{"formula": "Au2Zn3Sn2", "sg": "P63/mmc", "xc": "r²SCAN", "resistivity times mean free path along worst axis [×10⁻¹⁶ Ω m²]": 14.4}
{"formula": "tetragonal CuSiZr4", "sg": "P4/mcc", "xc": "r²SCAN", "resistivity times mean free path along worst axis [×10⁻¹⁶ Ω m²]": 18.7, "spin polarisation of current [%]": 5}
{"formula": "Ce2IrIn8", "sg": "P4/mmm", "xc": "r²SCAN", "resistivity times mean free path along worst axis [×10⁻¹⁶ Ω m²]": 42.7}
{"formula": "tetragonal CaGaMgPt2", "sg": "I-4m2", "xc": "r²SCAN", "resistivity times mean free path along worst axis [×10⁻¹⁶ Ω m²]": 14.4}
{"formula": "tetragonal CuZnZr4", "sg": "P4/mmm", "xc": "r²SCAN", "resistivity times mean free path along worst axis [×10⁻¹⁶ Ω m²]": 22.9}
{"formula": "tetragonal Hf4RhRu3", "sg": "I4/mmm", "xc": "r²SCAN", "resistivity times mean free path along worst axis [×10⁻¹⁶ Ω m²]": 20.9}
{"formula": "monoclinic As4HfNi2Pd2TiZr", "sg": "Pm", "xc": "r²SCAN", "resistivity times mean free path along worst axis [×10⁻¹⁶ Ω m²]": 192}
{"formula": "monoclinic AlCu7La2Zn2", "sg": "P2/m", "xc": "r²SCAN", "resistivity times mean free path along worst axis [×10⁻¹⁶ Ω m²]": 19.6}